InTe (P-6m2), sheet, 3 layers | PBE+D3(BJ) | conduction band minimum below the vacuum level 4.12 eV